DFT results

[transition-state theory on RPBE//r2SCAN+rVV10] Si(111) whose top-layer Si atoms each carry one F, etch step (*Si)3Si• + CH3Cl(g) → (*Si)3SiCl + CH3(g) (the dangling bond taking Cl from CH3Cl), 1.15 nm² cell (remark: r2SCAN+rVV10 missed its lab check on barriers; semilocal DFT tends to lower or remove radicals' barriers): log10 of the rate of crossing the barrier in s⁻¹ (from the gas at 1 Torr, per free site, 25 °C) = -2.2, log10 of the rate of crossing the barrier in s⁻¹ (from the gas at 1 Torr, per free site, 250 °C) = 0.1, log10 of the rate of crossing the barrier in s⁻¹ (from the gas at 1 Torr, per free site, 600 °C) = 1.6
[optB88-vdW//rev-vdW-DF2] SiF2 on Si-terminated RhSi(011) (MnP prototype, axes b < a < c) (remark: the same calculation in rev-vdW-DF2 missed its lab check on binding energies): harmonic free energy of adsorption at 10 Pa (200 °C) = -1.12 eV, harmonic free energy of adsorption at 10 Pa (300 °C) = -0.87 eV, harmonic free energy of adsorption at 10 Pa (400 °C) = -0.62 eV
[ωB97M-V//ωB97X-D3(BJ)] gas-phase dissociation InMe2(CH2Ph)⁺ → InMe2 + CH2Ph⁺ (remark: not checked against measurements): dissociation energy at 0 K = 2.45 eV
[RPBE//r2SCAN+rVV10] initially bare (111)-oriented bixbyite In2O3 after a surface uptake of 6.8 × 10¹⁴ H atoms/cm², reaction H(g) → H(surface), 1.78 nm² cell (remark: not checked against measurements; a rebuilt layer, which a real surface needn't reach; electrons probably enter the slab's conduction band, so it's sensitive to the cell and method): mean reaction energy (from zero up to this coverage) = -2.41 eV
[hybrid DFT (HSE06)] near-interface N-Ga3 dangling bond for Al2O3 on GaN(0001), 1.1 Å into the GaN from interface 2, the N face, (000-1), of GaN against Al2O3, total charge +1, reaction: among the atoms of N-H + H on an anion, a step that breaks N-H and O-H and forms N-H, Al-O and O-H (remark: one path at one site in one model; a more direct path may be much lower; the reactants have a lower arrangement; not checked against measurements): forward barrier = 0.90 eV
[optB88-vdW//rev-vdW-DF2] surface reaction CH2C(C)CH* + O* ⟶ CH2C(C)C* + OH* on the Ru(10-15) slab (remark: not checked against measurements): reaction energy (each species adsorbed separately) = 0.36 eV
[LAK on r2SCAN geometries] amorphous InGaZnO_x (In/Ga/Zn molar ratio 1/2/1), In atom (neighbours O at 2.07, 2.08, 2.28 and 2.40 Å; H at 1.81 Å; nearest metal Ga at 3.05 Å; 1.81 Å from the defect) at an O vacancy holding one H (charge +1; as H on metal; the missing O was bonded to 3 In and 1 Ga; nearest metals In at 1.9 Å, In at 2.5 Å, In at 2.6 Å, Ga at 2.7 Å and Zn at 3.0 Å) (remark: such values missed their lab check, which had only other elements; a learned potential made the glass; includes a lasting rearrangement of the glass): quadrupole coupling C_Q of ¹¹⁵In = 244 MHz, field-gradient asymmetry η = 0.20
[transition-state theory on ωB97M-V//r2SCAN+rVV10] methylated amorphous SiO2 (a model of SiOCH), with 2.8 Si-CH3 and 1.4 OH per nm², reaction [C4H6O2]H* + RuO4 → [C4H6O2]ORuO2(OH)* at a full inhibitor layer of butanoic acid (bound by nPrCOOH + OH* → C4H7O2* + H2O; 0.7 per nm²), 1.45 nm² cell, gas at 10 Pa (remark: not checked against measurements; its electronic state is in doubt; one patch of a glass that a learned potential made; the product can fall back, so it assumes a further step that takes 1 s; the slab may have a lower form; with estimated vibrations): log10 of the net rate per site in s⁻¹, ignoring competing reactions (150 °C) = -6.9, log10 of the net rate per site in s⁻¹, ignoring competing reactions (250 °C) = -5.4, log10 of the net rate per site in s⁻¹, ignoring competing reactions (350 °C) = -4.4
[DFT-PBEsol] clean (0001) surface of the β polymorph of Si3N4, band of the antisymmetric C-H stretch of CH2 bonded to C and N (one mode per cell) at the reacting site after the step Hf(NEtMe)4 → Hf(NEtMe)3* + NEtMe*, 1.5 nm² cell (remark: not checked against measurements; the product may have lower forms; rough, from few k-points): infrared intensity (per cell, summed over both in-plane directions) = 55 km/mol
[harmonic transition-state theory on rev-vdW-DF2] the reaction Ir(CH2CHCH2)3* + O* → Ir(CH2CHCH2)2(CH2CHCH)* + OH* on Ir(211) (remark: this method missed its lab check on barriers): log10 of the forward rate constant in s⁻¹ (200 °C, per site at unit coverages) = -7.4, log10 of the forward rate constant in s⁻¹ (300 °C, per site at unit coverages) = -3.9, log10 of the forward rate constant in s⁻¹ (400 °C, per site at unit coverages) = -1.5, log10 of the backward rate constant in s⁻¹ (300 °C, per site at unit coverages) = -8.8
[PBE0-D3(BJ)] gaseous PtF2 (remark: spin-orbit coupling is treated only roughly): dipole moment = 0.00 D, HOMO energy = -8.69 eV, calculated HOMO-LUMO gap = 3.47 eV, zero-point energy = 10.5 kJ/mol, standard entropy at 298 K = 264 J/(mol K)
[DFT (r2SCAN)] Ga-substituted polar orthorhombic Hf0.5Zr0.5O2 with Ga on 6.25% of cation sites and 1.56% of the O sites vacant to compensate it, (001) film at +2% biaxial strain, one quasi-random Hf15Zr15Ga2O63 cell, single domain, axis 1 the long one and 3 along the polarization as counted from fluorite (remark: not checked against measurements): elastic constant C11 = 179 GPa, elastic constant C22 = 346 GPa, elastic constant C33 = 353 GPa, elastic constant C23 = 110 GPa, elastic constant C13 = 53 GPa, elastic constant C12 = 48 GPa
[HSE06 + Boltzmann transport with a constant relaxation time] B4C3Ni4Y3 [I4/mmm], r2SCAN structure (remark: the same calculation in r2SCAN missed its lab check on Hall coefficients for a constant mean free path): ordinary weak-field Hall coefficient at 295 K (negative if electron-like) (field along a) = -4.96 ×10⁻¹⁰ m³/C, ordinary weak-field Hall coefficient at 295 K (negative if electron-like) (field along c) = -3.44 ×10⁻¹⁰ m³/C, ordinary weak-field Hall coefficient at 295 K (negative if electron-like) (averaged over directions) = -4.46 ×10⁻¹⁰ m³/C
[hybrid DFT (HSE06)] zinc-blende GeSi [F-43m], interstitial F, ordered model, charge -1: on-site force constant of F (softest direction) = 4.0 eV/Å², on-site force constant of F (intermediate direction) = 4.0 eV/Å², on-site force constant of F (stiffest direction) = 5.7 eV/Å²
[DFT (r2SCAN)] TiAlN2 [I41/amd], interstitial Mo, an ordered alloy (remark: not checked against measurements; it pushes an atom of Al off its site): solution energy (against bulk Mo) = 9.95 eV
[r2SCAN on r2SCAN+rVV10 geometries] clean Co(0001) surface, C atom (in C3H7ClSi; bonded to 3 H and C) of reacted Si(nPr)Cl3 (split into C3H7ClSi (on Co) and 2 × Cl (on Co)), coverage 1.19 per nm² (remark: other products may be lower): Bader charge of C (ground state) = -0.02 e